{"formula": "Co1 Sc5", "sg": "C2/m, #12", "case": "(1 0 0) facet, 5.1 Å thick", "xc": "r2SCAN+rVV10", "surface energy σ [J/m2]": 1.31}